First-principles data

- BH₃-adsorbed hydroxylated m-ZrO₂ (1̄11) surface, 4.5 bridging OH groups/nm², 0.75 intact molecules per nm²: r2SCAN+rVV10 (remark: a bond of the surface opens) shortest bond length between an H atom of the adsorbate and an Zr atom of the surface 2.25 Å, shortest bond length between an B atom of the adsorbate and an O atom of the surface 1.49 Å, largest B-H bond length change upon adsorption 0.074 Å